Computed values

We ran r²SCAN+U on LiBa₂AlO₄ (space group #82) and found that its density is 5.13 g/cm³.
We ran PBE on Cs₂TlBi (space group #15) and found that its density is 5.22 g/cm³, its energy above competing phases is 1 meV/atom, its cohesive energy is 1.78 eV/atom and its states at Fermi level is 0.18 per eV per atom.
We ran r²SCAN+U on AgFePt2O6 (space group Cmmm) and found that its density is 9.32 g/cm³ and its energy above competing phases is 109 meV/atom.
When spinel CdCr2O4 (space group Fd-3m) is calculated with PBE, the density is 5.71 g/cm³, the energy above competing phases is -28 meV/atom and the cohesive energy is 4.80 eV/atom. In the lab, CdCr2O4 (Fd-3m) shows a density of 5790 kg/m³.